DFT results

DFT (PBEsol) predicts that rock-salt SrTe [Fm-3m] has an isotropic aggregate V_P of 3.622 km s⁻¹, a transverse wave speed c_T in a polycrystalline solid of 2.101 km s⁻¹ and a Debye temperature (elastic) of 209.8 K.

DFT (PBE) gives orthorhombic Cl1 Cu2 I1 [Pmc21, orthorhombic] a conduction-band effective mass of 0.19 m₀.

DFT (PBEsol) predicts that the (010) face of orthorhombic B1 Fe1 Ni1 [Ima2, orthorhombic] (5.0 Å film) has a net magnetic moment μ of 0.85 μB per atom.

rev-vdW-DF2 gives neutral Mo on the W site in orthorhombic Mo1 Se4 W1 [Pmmn, orthorhombic] (24-atom cell, from the pure elements) a ΔE_f of -0.39 eV.

DFT (LDA) predicts that C15 CaAl2 [Fd-3m, cubic] has a density of states within about 0.4 eV of the Fermi energy of 0.516 states/eV per atom.

TPSS gives neutral C on the Si site in 3C-SiC (54-atom cell, C-rich) a ΔE_f of 3.08 eV.

DFT (r2SCAN) predicts that orthorhombic Cu1 Sr1 Zn4 [Cmmm, orthorhombic] has a formation enthalpy of -0.20 eV atom⁻¹.

DFT (PBE) gives a neutral Al vacancy in AlBN2 [P-4m2] (32-atom cell, from the pure elements) a ΔE_f of 6.48 eV.